First-principles data

With WC, we obtain for Ca2CrTaO6 [C2/m] (remark: not the ground state) a calculated maximum gap around the Fermi energy of 1.134 eV and a calculated HOMO-LUMO gap of 1.134 eV.
With TPSSh, we obtain for the Ti_Sc defect (site 1 of 2) in LaY3Sc4O12 [Pm] (1 in 8) a calculated maximum gap around the Fermi energy of 3.236 eV, a calculated HOMO-LUMO gap of 1.595 eV, a M_tot per cell of 1 μ_B and a largest atomic spin magnetic moment of 0.797 μ_B.
With r²SCAN, we obtain for Mg2CrCo3S8 [R-3m] (remark: not the ground state) a calculated maximum gap around the Fermi energy of 1.051 eV and a calculated HOMO-LUMO gap of 1.051 eV.
Calculations on the Cd_Ga defect in GaAl5Sb6 [R3] (1 in 4) with optB88-vdW yield a calculated maximum gap around the Fermi energy of 0.755 eV and a calculated HOMO-LUMO gap of 0.000 eV.
Calculations on S substituting for O (site 4 of 4) in LaBiO4 [P21/c] (1 in 16) with GGA-PBEsol yield a calculated maximum gap around the Fermi energy of 2.133 eV and a calculated HOMO-LUMO gap of 0.735 eV.
Calculations on Cd3Zn2S2Se3 [R3m] with PBEsol+D3 yield a calculated maximum gap around the Fermi energy of 0.658 eV and a calculated HOMO-LUMO gap of 0.658 eV.
With GGA-PBEsol, we obtain for the N_O defect (next to 3 Li and 3 Nb) in cation-ordered rock salt lithium orthoniobate (1 in 16) a calculated maximum gap around the Fermi energy of 2.784 eV and a calculated HOMO-LUMO gap of 0.333 eV.
Calculations on the H_i^× defect in LiF2H [P63/mmc] (32-atom cell) with r2SCAN+rVV10 yield a calculated maximum gap around the Fermi energy of 3.919 eV and a calculated HOMO-LUMO gap of 3.919 eV.
Calculations on the Zn_Ga defect (site 3 of 4) in InGa4P4As [Cm] (1 in 12) with r2SCAN+rVV10 yield a calculated maximum gap around the Fermi energy of 1.727 eV and a calculated HOMO-LUMO gap of 0.000 eV.
Calculations on CsMg4PAs2 [P4/mmm] with r²SCAN yield a calculated maximum gap around the Fermi energy of 1.718 eV and a calculated HOMO-LUMO gap of 1.718 eV.
With HSE, we obtain for HfAsO4F [C2/m] a calculated maximum gap around the Fermi energy of 6.836 eV and a calculated HOMO-LUMO gap of 6.836 eV.
Calculations on the V_B^× defect in AlB3N4 [P-43m] (32-atom cell) with MN15 yield a calculated maximum gap around the Fermi energy of 2.560 eV, a calculated HOMO-LUMO gap of 2.529 eV, a M_tot per cell of 2.999 μ_B and a largest atomic spin magnetic moment of 0.464 μ_B.
Calculations on the Li_i^× defect in calcium strontium orthosilicate (SrCaSiO4) [P21/m] (28-atom cell) with optB88-vdW yield a calculated maximum gap around the Fermi energy of 4.560 eV and a calculated HOMO-LUMO gap of 0.000 eV.
Calculations on the F_i^× defect in In6AlP7 [R3m] (42-atom cell) with GGA-PBEsol yield a calculated maximum gap around the Fermi energy of 0.781 eV and a calculated HOMO-LUMO gap of 0.000 eV.
With optB88-vdW, we obtain for Ga3AlP4 [I212121] a calculated maximum gap around the Fermi energy of 1.705 eV and a calculated HOMO-LUMO gap of 1.705 eV.
With GGA-PBEsol, we obtain for the V_Al^× defect (site 2 of 4) in Sc2GaAl5N8 [Cm] (64-atom cell) a calculated maximum gap around the Fermi energy of 2.486 eV and a calculated HOMO-LUMO gap of 0.566 eV.